Computed values

When tetragonal YbH4P2 (I41/amd, tetragonal) is calculated with MACE-MPA-0 (machine-learned potential), the volume is 15.0 Å3/atom.
When monoclinic Al12Nb2Ta (Cm, monoclinic) is calculated with GGA-PBEsol, the volume is 16.7 Å3/atom.